Calculated properties

When ScMoB₄ (Cmmm) is calculated with r²SCAN, the magnetic moment per atom is 0.00 μ_B/atom. When NaCa₂SiN₃ (C2/m) is calculated with r²SCAN, the ΔHf is -1.13 eV per atom. We ran r²SCAN on LaRhAs (I41md) and found that its electrical resistivity at 300 K is 83.7 μΩ·cm. We ran r2SCAN+rVV10 on SnS (I41/amd) and found that its magnetic moment per atom is 0.00 μ_B/atom. We ran r2SCAN+rVV10 on NaScIn₂Cl₆ (Fm-3m) and found that its ΔHf is -1.83 eV per atom. When ThFe₂SiC (Cmcm) is calculated with r²SCAN, the atomic volume is 14.7 Å3/atom. We ran r²SCAN on osarsite (OsAsS) and found that its magnetic moment per atom is 0.00 μ_B/atom. We ran r²SCAN on CsRbAu (Cmcm) and found that its magnetic moment per atom is 0.00 μ_B/atom. When Pd₅HgSb (P4/mmm) is calculated with r²SCAN, the intraband plasma energy at the r2SCAN level is 5.12 eV, the r2SCAN square-wire resistivity ρ (w = 8 nm, T = 300 K) is 22.5 μΩ·cm, the resistivity due to phonon scattering at 77 K, calculated with Ziman's formula is 1.75 μΩ·cm, the r2SCAN relative temperature coefficient of the electron-phonon resistivity, d(ln ρ)/dT, at 300 K is 0.35 % per K, the Drude relaxation time at 300 K (r2SCAN) is 21.7 fs and the resistivity anisotropy ρ_max/ρ_min (r2SCAN) is 1.07. When Rb₄HgP₂ (R-3m) is calculated with HSE06, the calculated band-gap energy is 1.45 eV. We ran HSE06+D3 on KH (Fm-3m) and found that its calculated lowest direct bandgap is 4.53 eV, its calculated density is 1.59 g/cc and its ΔE vs. competing phases is -95 meV atom⁻¹. Experiment gives it a density of 1.43 g/cm³ (298 K). When Zr₂NH₂ (P-3m1) is calculated with r²SCAN, the atomic volume is 10.2 Å3/atom.